{"compound": "Rh3InSnS2", "space_group": "R-3m", "method": "r2SCAN+SOC", "magnitude of the valence-band spin splitting [meV]": 0.00, "α (VB spin splitting) [eV Å]": 0.00, "conduction-band spin splitting [meV]": 0.00, "coefficient α of the linear-in-k spin splitting in the conduction band [eV Å]": 0.00}
{"compound": "NaTlS2", "space_group": "R-3m", "method": "r2SCAN+SOC", "magnitude of the valence-band spin splitting [meV]": 0.00, "α (VB spin splitting) [eV Å]": 0.00, "conduction-band spin splitting [meV]": 0.00, "coefficient α of the linear-in-k spin splitting in the conduction band [eV Å]": 0.00}
{"compound": "C12H12I3N2Sb", "space_group": "P-1", "method": "r2SCAN+SOC", "magnitude of the valence-band spin splitting [meV]": 0.00, "α (VB spin splitting) [eV Å]": 0.00, "conduction-band spin splitting [meV]": 0.00, "coefficient α of the linear-in-k spin splitting in the conduction band [eV Å]": 0.00}
{"compound": "AgBiF4", "space_group": "P4/mmm", "method": "r2SCAN+SOC", "magnitude of the valence-band spin splitting [meV]": 0.00, "α (VB spin splitting) [eV Å]": 0.00, "conduction-band spin splitting [meV]": 0.00, "coefficient α of the linear-in-k spin splitting in the conduction band [eV Å]": 0.00}
{"compound": "CH4MoN2O4", "space_group": "P2/c", "method": "r2SCAN+SOC", "magnitude of the valence-band spin splitting [meV]": 0.00, "α (VB spin splitting) [eV Å]": 0.00, "conduction-band spin splitting [meV]": 0.00, "coefficient α of the linear-in-k spin splitting in the conduction band [eV Å]": 0.00}
{"compound": "C12H8Br2N2O2Os", "space_group": "Pc", "method": "r2SCAN+SOC", "magnitude of the valence-band spin splitting [meV]": 16, "α (VB spin splitting) [eV Å]": 0.10, "conduction-band spin splitting [meV]": 0.00}
{"compound": "LiAuI2", "space_group": "R-3m", "method": "r2SCAN+SOC", "magnitude of the valence-band spin splitting [meV]": 0.00, "α (VB spin splitting) [eV Å]": 0.00, "conduction-band spin splitting [meV]": 0.00, "coefficient α of the linear-in-k spin splitting in the conduction band [eV Å]": 0.00}
{"compound": "Tl2BaMo2O8", "space_group": "R-3m", "method": "r2SCAN+SOC", "magnitude of the valence-band spin splitting [meV]": 0.00, "α (VB spin splitting) [eV Å]": 0.00, "conduction-band spin splitting [meV]": 0.00, "coefficient α of the linear-in-k spin splitting in the conduction band [eV Å]": 0.00}
{"compound": "CsYBe2Br8", "space_group": "R-3", "method": "r2SCAN+SOC", "magnitude of the valence-band spin splitting [meV]": 0.00, "α (VB spin splitting) [eV Å]": 0.00, "conduction-band spin splitting [meV]": 0.00, "coefficient α of the linear-in-k spin splitting in the conduction band [eV Å]": 0.00}
{"compound": "RbSnBrF2", "space_group": "P2_1/m", "method": "r2SCAN+SOC", "magnitude of the valence-band spin splitting [meV]": 0.00, "α (VB spin splitting) [eV Å]": 0.00, "conduction-band spin splitting [meV]": 0.00, "coefficient α of the linear-in-k spin splitting in the conduction band [eV Å]": 0.00}
{"compound": "Bi(N3)3", "space_group": "P-1", "method": "r2SCAN+SOC", "magnitude of the valence-band spin splitting [meV]": 0.00, "α (VB spin splitting) [eV Å]": 0.00, "conduction-band spin splitting [meV]": 0.00, "coefficient α of the linear-in-k spin splitting in the conduction band [eV Å]": 0.00}
{"compound": "SnPO3F", "space_group": "P2_1/c", "method": "r2SCAN+SOC", "magnitude of the valence-band spin splitting [meV]": 0.00, "α (VB spin splitting) [eV Å]": 0.00, "conduction-band spin splitting [meV]": 0.00, "coefficient α of the linear-in-k spin splitting in the conduction band [eV Å]": 0.00}
{"compound": "TlAgBeF4", "space_group": "P2_1/m", "method": "r2SCAN+SOC", "magnitude of the valence-band spin splitting [meV]": 0.00, "α (VB spin splitting) [eV Å]": 0.00, "conduction-band spin splitting [meV]": 0.00, "coefficient α of the linear-in-k spin splitting in the conduction band [eV Å]": 0.00}
{"compound": "Mg2Pd3O8", "space_group": "C2/m", "method": "r2SCAN+SOC", "magnitude of the valence-band spin splitting [meV]": 0.00, "α (VB spin splitting) [eV Å]": 0.00, "conduction-band spin splitting [meV]": 0.00, "coefficient α of the linear-in-k spin splitting in the conduction band [eV Å]": 0.00}
{"compound": "Li3Mg5PbSb3", "space_group": "R3m", "method": "r2SCAN+SOC", "magnitude of the valence-band spin splitting [meV]": 0.00, "conduction-band spin splitting [meV]": 0.00}
{"compound": "Zr(C2O4)(OH)2", "space_group": "C2/c", "method": "r2SCAN+SOC", "magnitude of the valence-band spin splitting [meV]": 0.00, "α (VB spin splitting) [eV Å]": 0.00, "conduction-band spin splitting [meV]": 0.00, "coefficient α of the linear-in-k spin splitting in the conduction band [eV Å]": 0.00}
{"compound": "Rb2HfO3", "space_group": "Cmcm", "method": "r2SCAN+SOC", "magnitude of the valence-band spin splitting [meV]": 0.00, "α (VB spin splitting) [eV Å]": 0.00, "conduction-band spin splitting [meV]": 0.00, "coefficient α of the linear-in-k spin splitting in the conduction band [eV Å]": 0.00}
{"compound": "Bi2MgSnO6", "space_group": "P21/c", "method": "r2SCAN+SOC", "magnitude of the valence-band spin splitting [meV]": 0.00, "α (VB spin splitting) [eV Å]": 0.00, "conduction-band spin splitting [meV]": 0.00, "coefficient α of the linear-in-k spin splitting in the conduction band [eV Å]": 0.00}
{"compound": "Li2(SH)(SeH)", "space_group": "Pm", "method": "r2SCAN+SOC", "magnitude of the valence-band spin splitting [meV]": 0.00, "conduction-band spin splitting [meV]": 0.00, "coefficient α of the linear-in-k spin splitting in the conduction band [eV Å]": 0.08}
{"compound": "KLuBeSe3", "space_group": "Cmcm", "method": "r2SCAN+SOC", "magnitude of the valence-band spin splitting [meV]": 0.00, "α (VB spin splitting) [eV Å]": 0.00, "conduction-band spin splitting [meV]": 0.00, "coefficient α of the linear-in-k spin splitting in the conduction band [eV Å]": 0.00}
{"compound": "NaAl(SeO4)2", "space_group": "C2/m", "method": "r2SCAN+SOC", "magnitude of the valence-band spin splitting [meV]": 0.00, "α (VB spin splitting) [eV Å]": 0.00, "conduction-band spin splitting [meV]": 0.00, "coefficient α of the linear-in-k spin splitting in the conduction band [eV Å]": 0.00}
{"compound": "Ba(ClO3)2·H2O", "space_group": "C2/c", "method": "r2SCAN+SOC", "magnitude of the valence-band spin splitting [meV]": 0.00, "α (VB spin splitting) [eV Å]": 0.00, "conduction-band spin splitting [meV]": 0.00, "coefficient α of the linear-in-k spin splitting in the conduction band [eV Å]": 0.00}
{"compound": "CsK2Cd2Cl7", "space_group": "I4/mmm", "method": "r2SCAN+SOC", "magnitude of the valence-band spin splitting [meV]": 0.00, "α (VB spin splitting) [eV Å]": 0.00, "conduction-band spin splitting [meV]": 0.00, "coefficient α of the linear-in-k spin splitting in the conduction band [eV Å]": 0.00}
{"compound": "Ge4Se3S", "space_group": "Pmn2_1", "method": "r2SCAN+SOC", "magnitude of the valence-band spin splitting [meV]": 9, "conduction-band spin splitting [meV]": 52}